PBEsol on r2SCAN geometries predicts that an extra Mo atom in amorphous Ni50Zr50 (relaxed from the largest voids, mean over sites) (remark: not checked against measurements; a learned potential made the glass) has a solution energy with respect to elemental bulk Mo of 0.84 eV and a solution energy at the saddle point of the lowest-barrier hop, relative to bulk Mo of 1.77 eV.

DFT (r2SCAN) predicts that an interstitial hydrogen atom (H_i) in cubic tungsten nitride WN (space group Pm-3m) (lowest-energy site, H coordinated by 6 W, relative to gas-phase H2) (remark: not checked against measurements) has a solution energy without ZPE correction of 0.12 eV and an E_sol (with ZPE) of 0.13 eV.

DFT (r2SCAN) predicts that B trapped at a vacancy of Sc in cubic intermetallic Al3Sc (space group Pm-3m) (B coordinated by 4 Al and 1 Sc, vacancy formation energy included, B from B2H6 releasing H2, removed Sc referenced to elemental Sc) (remark: not checked against measurements; a site further from the vacancy may bind it more) has a solution energy without ZPE correction of 4.16 eV and an E_sol (with ZPE) of 3.81 eV.

DD-PBE0 on r2SCAN geometries predicts that one excess K atom in amorphous carbon hydrogenated to 36 at.% H (defect charge +1, E_F at mid-gap, mean over cells (lowest-energy site in each)) (remark: not checked against measurements; the glass is a bond-switching model; the glass settled further in some cells) has a solution energy relative to an isolated K atom of -0.98 eV.

PBEsol on r2SCAN geometries predicts that a single interstitial Rh atom in a-Al2O3 (charge 0 e, most stable site in each amorphous cell, cell-averaged) (remark: not checked against measurements; a learned potential made the glass) has a solution energy with respect to elemental bulk Rh of 3.57 eV and a solution energy relative to an isolated Rh atom of -3.10 eV.

PBEsol on r2SCAN geometries predicts that a single interstitial Co atom in a-Al2O3 (defect charge +1, E_F at mid-gap, mean over cells (lowest-energy site in each)) (remark: not checked against measurements; a learned potential made the glass) has a solution energy with respect to elemental bulk Co of 2.19 eV and a solution energy relative to an isolated Co atom of -3.63 eV.

HSE06 on r2SCAN geometries gives one additional La atom in an amorphous SiO2 network carrying one OH group per six Si atoms (defect charge +1, E_F at mid-gap, mean over cells (lowest-energy site in each)) (remark: not checked against measurements; the glass is a bond-switching model) a solution energy relative to an isolated La atom of -8.01 eV.

DFT (r2SCAN) predicts that a single interstitial Ru atom in a-La2O3 (defect charge +3, E_F at mid-gap, mean over cells (lowest-energy site in each)) (remark: not checked against measurements; a learned potential made the glass; the glass settled further in some cells) has a solution energy with respect to elemental bulk Ru of 1.13 eV and a solution energy relative to an isolated Ru atom of -5.14 eV.